an isolated pair of neutral Cu and W atoms, lowest electronic state found, head-on collision, by centre-of-mass energy; scalar-relativistic MP2 (remark: not checked against measurements; lacks spin-orbit coupling, which matters here); distance of closest approach (at 10 eV): 1.531 Å; distance of closest approach (at 30 eV): 1.315 Å